Calculated properties

compound & case & functional & remark & longest C-F bond length in the adsorbate [Å] \\
\hline
Ru(hfac)2(CO)2 adsorbed on Ru(0001) precovered with 12.6 Si per nm² & 1.59 nm² cell, hfac: hexafluoroacetylacetonate & rev-vdW-DF2 & an adsorbed state may be short-lived; the layer has a lower arrangement that the search missed; the search may have missed a lower arrangement of the layer & 1.36 \\